Simulation summary

Task: estimate the PET-OMat-S (machine-learned potential) result for Co3NiAl3 (space group R3m, No. 160).
Answer: softest optical mode frequency at q = 0 (negative if unstable) 69.20 cm^-1

Task: estimate the GGA-PBEsol result for TaSi2C3 (space group I-4m2, No. 119).
Answer: softest optical mode frequency at q = 0 (negative if unstable) 144.9 cm^-1

Task: estimate the GGA-PBEsol result for Sc4GaC2Sb (space group P-6m2, No. 187).
Answer: softest optical mode frequency at q = 0 (negative if unstable) 69.28 cm^-1

Q: What does GGA-PBEsol give for ScHfZnIn (space group P4mm)?
A: The softest optical mode frequency at q = 0 (negative if unstable) is 98.48 cm^-1.

Q: What does MACE-MPA-0 (machine-learned potential) give for Ga2MnWO8 (space group Cmmm, No. 65)?
A: The softest optical mode frequency at q = 0 (negative if unstable) is 119.6 cm^-1.

Q: What does SevenNet-l3i5+D3(BJ) (machine-learned potential) give for CaSb2F12 (space group C2, No. 5)?
A: The softest optical mode frequency at q = 0 (negative if unstable) is 52.91 cm^-1.

Q: What does PET-OMat-S (machine-learned potential) give for MgIr2Sn2 (space group P-3m1, No. 164)?
A: The softest optical mode frequency at q = 0 (negative if unstable) is 73.26 cm^-1.

Q: What does MEAM (force field) give for MnFeCoNi (space group P3m1, No. 156)?
A: The softest optical mode frequency at q = 0 (negative if unstable) is 92.63 cm^-1.

Q: What does PET-MAD-S 1.6 (machine-learned potential) give for WRuGe2 (space group Fm-3m, No. 225)?
A: The softest optical mode frequency at q = 0 (negative if unstable) is 128.9 cm^-1.

Task: estimate the GGA-PBEsol result for SrAuP (space group Cmc2_1, No. 36).
Answer: softest optical mode frequency at q = 0 (negative if unstable) 34.10 cm^-1

Q: What does SevenNet-l3i5 (machine-learned potential) give for Mn2CoAl (space group P4mm, No. 99)?
A: The softest optical mode frequency at q = 0 (negative if unstable) is 201.1 cm^-1.

Task: estimate the PET-MAD-S 1.6 (machine-learned potential) result for AgCd2AlSe4 (space group I-42m, No. 121).
Answer: softest optical mode frequency at q = 0 (negative if unstable) 35.21 cm^-1

Q: What does PET-OMat-S (machine-learned potential) give for CoCuSn6 (space group R-3)?
A: The softest optical mode frequency at q = 0 (negative if unstable) is 36.83 cm^-1.

Task: estimate the GGA-PBEsol result for SrMnF6 (space group R-3m, No. 166).
Answer: softest optical mode frequency at q = 0 (negative if unstable) -29.73 cm^-1

Q: What does GGA-PBEsol give for Ti2Pd2InBi (space group I-42d, No. 122)?
A: The softest optical mode frequency at q = 0 (negative if unstable) is 71.75 cm^-1.

Task: estimate the PET-OMat-S (machine-learned potential) result for KLi2AcBi2 (space group P-3m1, No. 164).
Answer: softest optical mode frequency at q = 0 (negative if unstable) 57.95 cm^-1